First-principles data

At the GGA-PBEsol level, Pb4SeTe3 (space group P4/mmm) (+3% biaxial strain in the (110) plane) shows a calculated band gap of 0.3 eV.